Simulation summary

TaMn2Fe6 (Cmc21) by r²SCAN -> bulk modulus B 152 GPa
Ca2PbTe3 (Immm) by r²SCAN+rVV10 -> bulk modulus B 43 GPa